Simulation summary

We ran PBEsol on CdSnSbBi (R3m, #160) (remark: doubtful: it includes the strain energy of another functional's geometry) and found that its heat of formation is 0.07 eV/atom.

We ran LAK on VCo2NiSi2 (P2_1/m, #11) and found that its D(E) averaged from about 0.4 eV below to about 0.4 eV above EF is 0.750 states/eV per atom.

When TaNbV3Mn (R3m, #160) (-1% biaxial strain in the (0001) plane) is calculated with PBEsol, the D(E) averaged from about 0.2 eV below to about 0.2 eV above EF is 0.490 states/eV per atom.

When LiGaCl4 (C2/m, #12) (+1.5% uniaxial strain along [010]) is calculated with PBE+D3(BJ), the lattice parameter a is 11.84 Å, the b-axis length is 3.608 Å, the c-axis length is 6.096 Å, the theoretical density is 2.848 g/cc, the average nearest-neighbor distance is 2.381 Å and the smallest first-neighbour distance of gallium is 2.287 Å.